First-principles data

With PBEsol on HSE06 geometries, we obtain for Mg_Zr-V_O in monoclinic ZrO2 (charge +1, spin 1/2, on the O site with 3 Zr at a mean 2.09 Å, about C1 symmetry, nucleus: Zr with 7 O at 2.03 to 2.27 Å, 2.21 Å from the atom with the most spin) (remark: this charge is never the stable one) a C_Q(⁹¹Zr) of 18.5 MHz and a ∫(ρ↑ − ρ↓) dV over the atom's Voronoi cell of -0.011 electrons. With rev-vdW-DF2, we obtain for the dissociation of adsorbed SiI3OCH3 to adsorbed CH3O and SiI3 on Si-terminated HfSi(210) (lattice constants b < c < a) (remark: this method missed its lab check; an adsorbate has partly split; the path may rise further; it probably has a faster way to split; only an estimate, as no saddle converged) an activation energy from the adsorbed reactant of 0.15 eV. With HSE06-D3(BJ)//r2SCAN+rVV10, we obtain for the etch step (*O)3SiF + HF(g) + NH3(g) → (*O)2SiF2 + *OH + NH3(g) (HF breaking the Si-O back bond, with NH3 as the proton's relay) on α-cristobalite SiO2(101) with 4.9 NH2 per nm² (1.63 nm² cell) (remark: the surface is metastable, as it has a lower form) a computed band gap of the thin slab before the reaction step, including surface states of 5.92 eV, a pre-reaction highest occupied energy level of the slab with respect to vacuum of -6.62 eV, a position of the slab's lowest empty level prior to reaction, with the vacuum level set to zero of -0.70 eV, a computed gap between the highest occupied and lowest unoccupied levels of the thin slab, surface states included, after the step and loss of any gaseous product of 5.97 eV, a vacuum-aligned highest occupied level of the product slab, free of gaseous products of -6.76 eV and an E_LUMO of the reacted slab (E_vac = 0, any gas product removed) of -0.79 eV. With rev-vdW-DF2, we obtain for the reaction OH* → H* + O* on Al-terminated D023-ZrAl3(110) a stretched O-H bond length in the TS geometry (bond breaking) of 1.35 Å, an imaginary frequency of the transition state (magnitude, rigid slab) of 1403 cm⁻¹, a net QTAIM charge on the adsorbate in the transition state of -1.49 e and a ΔZPE‡ (forward) of -0.18 eV. Calculations on an O atom (bonded to 2 Ga and 1 Zn at 1.83 to 1.95 Å) (the 3rd highest in coupling of 4 such) in a-GaZnO (Ga:Zn = 2:1) (sample 6, generated by quenching, no defect introduced) with r2SCAN (remark: such values missed their lab check; a learned potential made the glass) yield a NQCC C_Q for ¹⁷O of 5.27 MHz and a η (EFG) of 0.62. With HSE06 on r2SCAN geometries, we obtain for an O atom (bonded to 3 In and 1 Zn at 2.05 to 2.22 Å) in a-InZnO (In:Zn = 1:1) (sample 6, generated by quenching, no defect introduced) (remark: such values missed their lab check; a learned potential made the glass; the sign means little, as η is near 1) a NQCC C_Q for ¹⁷O of -3.25 MHz. Calculations on an As DB (backed by 2 Ga + 1 In) near the Al2O3/In0.5Ga0.5As(110) interface (1.0 Å into the In0.5Ga0.5As from interface 1, the upper (110) face of In0.5Ga0.5As against Al2O3, total charge 0, reaction: As• + HCl → As-Cl + H) with HISS (remark: one path at one site in one model; may include a change elsewhere in the stack; not checked against measurements) yield a total-energy change from separated reactants to separated products of 1.69 eV. With HSE06 ΔSCF, we obtain for an O atom (bonded to 1 S at 1.67 Å, 1 Al at 2.01 Å and 1 In at 2.06 Å; bonded to the added S; 1.7 Å into the amorphous InGaZnO4 from the interface) at an O vacancy with added S (charge +2; 1.6 Å into the amorphous InGaZnO4 from the interface) in a stack of a-Al2O3-coated a-InGaZnO4 (remark: atoms' shifts narrowly missed their lab check; one small model of the interface) an O 1s XPS peak shift toward higher binding energy from the average position inside the amorphous InGaZnO4 before the defect is introduced of 2.22 eV. With r2SCAN, we obtain for the recoil ejection of Br from the surface of HBr-dosed clean amorphous InGaZnO4, 3.4 HBr/nm² (PKA: outermost Br with 1 Br–In bond to the surface, direction: outward normal, cell: 1.16 nm², temperature: 0 K) (remark: a learned potential made the glass) a bond length d_Br–In to the substrate before the impulse of 2.54 Å, a QTAIM charge of the kicked Br atom prior to the kick of -0.59 e and an average Bader charge on the bonded In neighbours prior to recoil of 1.84 e. With rev-vdW-DF2, we obtain for the surface reaction SiH2I2* → SiH2I* + I* over Si-terminated Mo3Si(110) with a preadsorbed I density of 5.9 per nm² (A = 1.35 nm²) (remark: not checked against measurements) a reaction energy at infinite separation of the adsorbed species of 1.17 eV. With rev-vdW-DF2, we obtain for IrCl(CO)3 adsorbed on Si-terminated IrSi(011) (axes b < a < c) precovered with 10.2 H per nm² (1.57 nm² cell) (remark: the layer rearranges into a higher form than its reference, and a lower one may exist) a r(Ir–Cl) within the adsorbate of 2.68 Å. With PBEsol on HSE06 geometries, we obtain for La_Al-O_i in alpha-Al2O3 (No. 167) (charge -1, spin 1/2, about C1 symmetry, nucleus: Al with 6 O at 1.82 to 2.18 Å, 1.85 Å from the atom with the most spin) (remark: this charge is never the stable one; the isotropic part lacks core polarization) an isotropic hyperfine parameter a for ²⁷Al of -11.3 MHz and a ²⁷Al dipolar hyperfine coupling b (A_∥ = a_iso + 2b) of 0.82 MHz. Calculations on the point defect Y_Ti in tetragonal Ti2N (No. 136) (rich limits from the elemental reference phases or the onset of spontaneous vacancy formation, neglecting secondary compound phases) with RPBE on r2SCAN geometries (remark: not checked against measurements) yield a heat of solution of bulk yttrium at the Ti-rich limit of 1.86 eV and a heat of solution of bulk yttrium at the N-rich limit of 0.08 eV. Calculations on a Ti atom (bonded to 4 Cl, and to As of the surface) of intact adsorbed TiCl4 on clean (110) surface of GaAs (coverage 0.74 × 10¹⁴ cm⁻²) with r2SCAN ΔSCF on r2SCAN+rVV10 geometries (remark: not checked against measurements; less sure for a transition metal in a compound) yield an initial-state Ti 2p3/2 chemical shift referenced to Ti bonded to 4 Cl atoms in the free TiCl4 molecule of -0.78 eV. With HSE06 on r2SCAN geometries, we obtain for an extra Ti atom in amorphous Si4O5N2 (charge +1, mean over cells) (remark: not checked against measurements; a learned potential made the glass; an electronic state is unsure; a saddle is unconfirmed) a barrier for 10 Å migration out of its deepest site of 2.60 eV. Calculations on a surface Ga atom (bonded to 3 O, and to N of the adsorbate; 0.1 Å below the adsorbate-free surface's top heavy atom) beside intact adsorbed pyridine on bare (010)-oriented β-Ga2O3 surface (coverage 0.73 × 10¹⁴ cm⁻²) with PBEsol ΔSCF on r2SCAN+rVV10 geometries (remark: its lab check passed, but had no case like this; the surface is metastable, as it has a lower form; its calibration, in a metal, may not carry over) yield a Ga 2p3/2 BE (vs. E_vac of the adsorbate-free surface, one-point calibration to experiment) of 1122.83 eV.